hybrid DFT (HSE06) run on 2H-AlN, S substituting for N next to a vacancy on the Al sublattice, charge -1, spin 1/2, about C1 symmetry, nucleus: Al with 4 N at 1.87 to 1.90 Å, 1.87 Å from the atom with the most spin (remark: the isotropic part lacks core polarization) finished: ²⁷Al Fermi contact coupling A_iso = -29.3 MHz, b(²⁷Al) = (A_∥ − A_iso)/2 = 1.32 MHz
DD-PBE0 on HSE06 geometries run on alpha-Al2O3 (space group R-3c, rhombohedral), Tc substituting for Al, charge -1, spin 1/2, about C3 symmetry, nucleus: Al with 6 O at 1.85 to 2.00 Å, 3.54 Å from the atom with the most spin, mean of 3 alike (remark: the isotropic part lacks core polarization) finished: ²⁷Al Fermi contact coupling A_iso = 3.54 MHz, b(²⁷Al) = (A_∥ − A_iso)/2 = 0.65 MHz